Computed values

| compound | case | functional | max. harmonic vib. freq. [cm^-1] |
|---|---|---|---|
| [Ru(C<sub>2</sub>H<sub>3</sub>O<sub>2</sub>)(H<sub>2</sub>O)<sub>5</sub>]⁺ dissolved in water | octahedral, singlet, ligand bound by 1 carboxyl O; ligand, in any protonation state: acetate | B3LYP-D4/C-PCM with no outer waters | 3808 |